DFT results

Crystal	Space group	Functional	Net moment [μB per atom]
olivine-type InLiO4Si	-	r2SCAN	0.00
Al2S3	R-3c, rhombohedral	r2SCAN	0.00